{"formula": "CaNi2Si2", "sg": "I4/mmm", "xc": "r²SCAN", "root-mean-square Fermi velocity [10⁵ m/s]": 5.67, "plasma frequency along a [eV]": 5.48, "plasma frequency along b [eV]": 5.48, "plasma frequency along c [eV]": 5.42}
{"formula": "NdLu2Ni9", "sg": "R-3m", "xc": "r²SCAN", "root-mean-square Fermi velocity [10⁵ m/s]": 2.36, "plasma frequency along a [eV]": 2.72, "plasma frequency along b [eV]": 2.72, "plasma frequency along c [eV]": 2.82}
{"formula": "Tb2Ni2In", "sg": "Cmmm", "xc": "r²SCAN", "root-mean-square Fermi velocity [10⁵ m/s]": 5.28, "plasma frequency along a [eV]": 5.21, "plasma frequency along b [eV]": 2.75, "plasma frequency along c [eV]": 4.74}
{"formula": "GdAl3", "sg": "Pm-3m", "xc": "r²SCAN", "root-mean-square Fermi velocity [10⁵ m/s]": 8.32, "plasma frequency along a [eV]": 4.96, "plasma frequency along b [eV]": 4.96, "plasma frequency along c [eV]": 4.96}
{"formula": "Mn3Co4Si", "sg": "R-3m", "xc": "r²SCAN", "root-mean-square Fermi velocity [10⁵ m/s]": 2.37, "plasma frequency along a [eV]": 2.87, "plasma frequency along b [eV]": 2.87, "plasma frequency along c [eV]": 2.37}
{"formula": "HfTi2Al4", "sg": "I4/mmm", "xc": "r²SCAN", "root-mean-square Fermi velocity [10⁵ m/s]": 3.67, "plasma frequency along a [eV]": 3.22, "plasma frequency along b [eV]": 3.22, "plasma frequency along c [eV]": 3.27}